Simulation summary

N-decorated O vacancy near the interface of amorphous SiO2 on amorphous InGaZnO4, at a depth of 3.3 Å in amorphous InGaZnO4 from interface 1
functional: HISS
remark: one site in one model; the glass itself may hold the carrier; includes a wider rearrangement of the stack; its depth differs with its charge; the same calculation in HSE06 missed its lab check
thermodynamic transition level ε(+1/-1) relative to the valence band maximum of amorphous InGaZnO4: 2.66 eV

Cu_Ga-H complex near the a-Al2O3/a-InGaZnO4 interface, at a depth of 1.9 Å in amorphous InGaZnO4 from interface 1
functional: TASK
remark: one site in one model; a metastable level in HSE06; the glass itself may hold the carrier; includes a wider rearrangement of the stack; its depth differs with its charge; the same calculation in HSE06 missed its lab check
thermodynamic transition level ε(+3/+2) relative to the valence band maximum of amorphous InGaZnO4: 0.45 eV